Calculated properties

1. In2HfBr5Cl (space group I4mm): r2SCAN+rVV10 calculated bandgap 3.0 eV